SiI* + * → I* + Si* on Si-terminated tetragonal MoSi2(112), with * a surface site by harmonic transition-state theory on RPBE//rev-vdW-DF2 (remark: the surface itself rearranges) → log10 of the forward rate constant in s⁻¹ at 200 °C 10.9, log10 of the forward rate constant in s⁻¹ at 300 °C 11.1, log10 of the forward rate constant in s⁻¹ at 400 °C 11.2
α-quartz SiO2 (P3221), interstitial Be, in the lowest form on its migration path by HSE06 (remark: not checked against measurements) → minimum principal component of the elastic dipole tensor, charge state +2, Fermi level at the valence band maximum (positive for expansion) -1.6 eV, intermediate principal value of the elastic dipole tensor (positive = expansive) for charge state +2, Fermi level at the VBM -0.5 eV, maximum eigenvalue of the elastic dipole tensor Pij for q = +2 and EF = E_VBM (positive = expansive) -0.1 eV
second transition state in the aqueous cleavage of the Si-O bond of SiH-O at a corner of the cage Si4O6, whose other corners bear H (a cluster model of hydrogen silsesquioxane) by F⁻, 3 further explicit waters, etchant at 1 mol/L, associative path; at this point: Si-O breaks by B3LYP-D4/C-PCM → r(Si–O_leaving) 2.232 Å, imaginary-mode frequency νi (magnitude) 148 cm⁻¹
low-density a-InGaZnO4 (ρ = 5.24 g/cm³), Ga atom (neighbours O at 1.81, 1.82 and 1.85 Å; nearest metal Zn at 3.05 Å; 1.92 Å from the defect) at an O vacancy (charge +1; the missing O was bonded to 2 Ga and 2 Zn; nearest metals Ga at 1.7 Å, Ga at 1.9 Å, Zn at 2.5 Å, Zn at 3.3 Å and Zn at 3.7 Å) by HSE06 on r2SCAN geometries (remark: a learned potential made the glass; this form is never the stable one in HSE06) → s contribution to the local spin moment in the PAW sphere 0.031 electrons, p-projected spin density integrated over the atomic PAW sphere 0.054 electrons, local d spin magnetization in the PAW sphere 0.016 electrons
gaseous SiF(OH)3, name: fluorotrihydroxysilane by binary-encounter-Bethe (BEB) theory on Hartree-Fock orbitals with an ωB97M-V threshold (remark: not checked against measurements) → ionization rate constant Kiz for Maxwellian electrons at Te = 2 eV 3.3e-17 m³/s, ionization rate constant Kiz for Maxwellian electrons at Te = 3 eV 4.7e-16 m³/s, ionization rate constant Kiz for Maxwellian electrons at Te = 5 eV 4.8e-15 m³/s, ionization rate constant Kiz for Maxwellian electrons at Te = 10 eV 3.6e-14 m³/s
(Mg, Sn)-codoped w-AlN with Mg on 4.17% and Sn on 4.17% of cation sites, unstressed, disorder represented by a single Al44Mg2Sn2N48 quasirandom cell by r2SCAN (remark: the same calculation in r2SCAN+rVV10 missed its lab check) → kt² 6.8 %
O vacancy with added NH near the interface of amorphous HfO2 on amorphous In2O3, 6.5 Å deep in a-In2O3, measured from interface 1 by r2SCAN (remark: one site in one model; the glass itself may hold the carrier; the passivant doesn't stay bonded at the defect; the same calculation in HSE06 missed its lab check) → defect level (+2/0) above EV of a-In2O3 0.58 eV
β-Si3N4 (P63/m), Si on N's site next to interstitial O, in its lowest form at each charge by r2SCAN (remark: not checked against measurements) → (-3/-1) defect level above the top of the valence band 4.20 eV, rate of change with pressure of ET − EV for the (-1/-3) level -17 meV/GPa, shift per unit pressure of the (-1/-3) trap depth measured from the conduction band edge, EC − ET 32 meV/GPa